Computed values

Calculations on a (10-10)-oriented surface of palladium ditelluride (PdTe<sub>2</sub>) (P-3m1) (slab thickness = 14.1 Å) with DFT (PBEsol) yield a work function of 4.83 eV.
Calculations on ordered HfSe<sub>1.5</sub>S<sub>0.5</sub> (Cm) with PET-OMat-S+D3(BJ) (machine-learned potential) yield a formation energy of -1.43 eV/atom.
Calculations on a (110)-cut slab of aluminum phosphide (AlP) (thickness: approx. 8 Å) with HSE06 hybrid DFT yield a theoretical band gap of 2.17 eV.
Calculations on the neutral Ge vacancy (V<sub>Ge</sub>) (site 3 of 3) in SnGe<sub>3</sub>Si<sub>8</sub> (P3m1) (36-atom host supercell) with r2SCAN meta-GGA yield a theoretical gap between filled and empty levels of 0.000 eV.